Calculated properties

wurtzite magnesium sulfide [P6₃mc, #186] by HISS → electron effective mass 0.28 m₀
monoclinic PNBrCl [Cm, #8], superlattice, 1/1 stacking by GLLB-SC (remark: doubtful) → electron effective mass 3.43 m₀
orthorhombic MnWO₄ [Cmcm, #63] by PBEsol (remark: not the ground state) → harmonic average of the effective mass of holes over crystal directions 3.001 m₀, largest atomic spin magnetic moment 4.156 μ_B [expt.: MnWO4 (P2/c): ordered moment 4.42 μB (for Mn)]
tetragonal Al₂TiCd [P4/mmm, #123] by MACE-MPA-0 (machine-learned potential) → K0 103 GPa
cubic CuInRb₂Cl₆ [Fm-3m, #225] by r2SCAN → length of lattice vector a 10.10 Å, ρ 3.629 g/cc, mean nearest-neighbor separation 2.718 Å, average distance from Rb to its 12 nearest neighbors 3.569 Å
orthorhombic PtNiPd₂Si₂ [Pmm2, #25], superlattice, 3/3 stacking by HSE06 → mean atomic volume 14 Å^3/atom
trigonal Cu₄Pd₆ZnMg [P-3m1, #164], superlattice, 2/2 stacking by r2SCAN → ΔEf -0.4 eV atom⁻¹
Sr2Pt4SnGeSi2 [P-4m2], 1 + 1 superlattice by PBEsol → mean atomic volume 19 Å^3/atom
tetragonal Co₄Mn₂SiGe [P4/mmm, #123], superlattice, 1/1 stacking by PBEsol → G_Hill 109.9 GPa, aggregate Young's modulus Y (VRH) 285.3 GPa, VRH Poisson's ratio 0.298, aggregate compressional wave velocity VP 6.741 km/s, vt (polycrystal) 3.615 km/s, elastic Debye temperature θD 540.2 K
orthorhombic MgAgSc₂ [Cmcm, #63] by rMS-RPBEl (remark: doubtful: it includes the strain energy of another functional's geometry) → ΔEf -0.2 eV atom⁻¹
cubic ordered Nb₃Te₀.₅S₀.₅ [Pm-3, #200], superlattice, 1/1 stacking by PBEsol+DMFT → calculated bandgap energy 0.0 eV
Ta2Nb2FePt [Cmme], 1 + 1 superlattice by SevenNet-0 (machine-learned potential) → K0 236 GPa
tetragonal FeMnTa₈P₂ [P4/m, #83], superlattice, 2/2 stacking by MACE-MPA-0 (machine-learned potential) → ΔEf -0.4 eV atom⁻¹
tetragonal Ti₂ON [P4/mmm, #123] by PBEsol → ΔEf -2.2 eV atom⁻¹
Ta2Nb2Mn3Fe [Pmm2], 2 + 2 superlattice by SCAN+rVV10 → magnetic moment 0.1 μB per atom
monoclinic WBC [P2/c, #13], superlattice, 2/2 stacking by PBEsol → K0 360 GPa